Calculated properties

At the DFT (r2SCAN) level, Hf₃TiBr₁₀I₂ (Cm) (remark: doubtful: it includes the strain energy of another functional's geometry) shows a formation energy referenced to the Amm2 phases of Ti₂Br₅I and Hf₂Br₅I of -37.99 meV per atom.

At the PBEsol+SOC level, a (110) film of Y8RuCu2 (about 10 Å thick (on the ordered crystal's own axes)) shows a density of states within about 0.2 eV of the Fermi energy of 1.216 states/eV per atom.